DFT results

* diamond-cubic Ge, pair made of substitutional N and the H interstitial, at the measured lattice, charge 0, C3v symmetry, local vibrational mode: the 4th highest of 4, 2-fold degenerate: r2SCAN kinetic energy distribution (KED) fraction for the N atom in the defect 0.86, largest single-atom fractional contribution to the mode kinetic energy among the 3 Ge neighbors 2.09 Å away from the N of the defect 0.03, kinetic energy fraction of the mode localized on the 2nd largest contributor of the 3 Ge neighbors at 2.09 Å from the defect N 0.03, kinetic energy fraction of the mode localised on the 3rd largest contributor of the 3 Ge neighbours at 2.09 Å from the defect N 0.03, kinetic energy distribution (KED) fraction for the H atom in the defect 0.03
* bare Mo(110), reaction [C4H9S]* + Mo(PhEt)2 → [C4H9S]Mo(PhEt)* + PhEt (Mo(PhEt)2 = bis(ethylbenzene)molybdenum) at a full inhibitor layer of butanethiol (bound by BuSH → C4H9S* + ½ H2; 5.9 per nm²), 1.54 nm² cell: r2SCAN+rVV10 (remark: not checked against measurements; from a constrained structure, not a true saddle; its electronic state is in doubt) E_TS − E_IS, with the adsorbed state as initial state (IS) 8.20 eV
* bare Pt(111), one impact of a neutral 14.3 eV Xe atom, incident at 45° from the normal, on a line that passes 0.94 Å from Pt at the top and 1.90 Å from Pt at the top, slab at 0 K, at the moment of the greatest force on the projectile: r2SCAN molecular dynamics (remark: one trajectory, not a mean) projectile force F_proj 17.3 eV/Å, projectile distance to the closest platinum atom 2.06 Å, depth of the projectile relative to the highest host atom (positive below, negative above) -1.58 Å, projectile KE 6.70 eV
* single gas-phase pair of neutral Li and Rh atoms, lowest state found, impact parameter b = 0, vs. E_cm: scalar-relativistic PBE0 (remark: not checked against measurements) minimum internuclear distance at a collision energy of 1000 eV 0.3211 Å, minimum internuclear distance at a collision energy of 3000 eV 0.1881 Å
* reduced-density amorphous InGaZnO₄ (ρ = 5.24 g cm⁻³), O atom (bonded to 1 In, 1 Ga and 1 Zn; 2.85 Å from the defect) at an O vacancy holding two H (charge +2; as one H on metal and a hydroxyl; the missing O was bonded to 2 Ga and 1 Zn; nearest metals Ga at 1.7 Å, Ga at 1.9 Å, In at 4.0 Å, Ga at 4.0 Å and Zn at 4.2 Å): r2SCAN (remark: not checked against measurements; a learned potential made the glass; without the cell's charged background, about 0.2 eV higher per unit of positive charge; with the core hole its sign may differ) O 1s binding energy shift without final-state effects, relative to the O average in the defect-free film 0.12 eV, initial-state oxygen 1s core-electron binding energy minus that of the same atom without the defect 0.31 eV
* dried amorphous SiO2, with strained, exposed Si and 1.4 free OH per nm², surface O atom (bonded to Si, and to Ta of the adsorbate; 0.5 Å below the adsorbate-free surface's top heavy atom) beside reacted Ta(NMe2)5 (split into C8H24N4Ta (on O) and C2H6N (on Si)), coverage 0.69 per nm²: HSE06 ΔSCF on r2SCAN+rVV10 geometries (remark: its lab check passed, but had no case like this; one small patch, and a learned potential made the glass; the surface is metastable, as it has a lower form; other products may be lower) O 1s core ionization energy (relative to the vacuum level of the surface with no adsorbate, calibrated using one experimental peak) 535.93 eV, E_B(O 1s) − E_B(substrate O 1s) -2.23 eV
* amorphous MoO3 with 4.1 OH per nm² (a model of molybdenum's native oxide), reaction [C2H5O]* + Hf(NMe2)4 → NMe2* + [C2H5O]Hf(NMe2)3 (Hf(NMe2)4 = tetrakis(dimethylamido)hafnium) at a full inhibitor layer of ethanol (bound by EtOH + OH* → C2H5O* + H2O; 3.4 per nm²), less one molecule per cell,, 1.46 nm² cell: optB88-vdW//r2SCAN+rVV10 (remark: not checked against measurements; a higher saddle may lie on the way; from a constrained structure, not a true saddle; one patch of a glass that a learned potential made) E_TS − E(separated reactants) -1.90 eV
* subsurface carbon occupying an interstitial position in W(110), areal carbon concentration 1.8 nm⁻², lowest-energy configuration with the atom in the first 2.15 Å below the surface: rev-vdW-DF2 ν_min(C) (lowest of 3 modes, fixed host) 518 cm-1, ν_mid(C) (middle of 3 modes, fixed host) 548 cm-1, C local vibrational mode (LVM) frequency, highest of three, host frozen 872 cm-1